| formula | space group | case | theory | impurity formation energy for a Fermi level at the center of the band gap [eV] |
|---|---|---|---|---|
| Rb3TlCu2Nb2O2Te6 | P21 | Sb on Te's site | the study of a defect (r²SCAN, against HSE06's band edges, with one trapped carrier's self-interaction removed) | 1.33 |
| NbBeCsSe4 | I-4 | Li at the Be position | the study of a defect (r²SCAN, against HSE06's band edges) | 0.40 |